Cd9O2S7 in P2_1 by derived from HSE06 and from an estimate of the branch point (r2SCAN+rVV10) => shifted branch-point energy relative to the conduction band minimum 0.02 eV